DFT results

1. ordered In0.25Al0.75P (space group P-43m, no. 215), Ti_Al, ordered alloy: DD-RSH-CAM (remark: less sure for a partly filled d or f shell; this method missed its lab check) (+1/0) defect level above the top of the valence band 0.68 eV, (+1/0) defect level below the bottom of the conduction band 1.87 eV, (0/−1) defect level above the top of the valence band 2.01 eV, (0/−1) defect level below the bottom of the conduction band 0.54 eV
2. bond scission of adsorbed CH3N(CH2)NH that gives CH3N(CH)NH* and H* on platinum (111): r2SCAN+rVV10//rev-vdW-DF2 (remark: the same calculation in rev-vdW-DF2 missed its lab check) activation energy from the adsorbed reactant 0.80 eV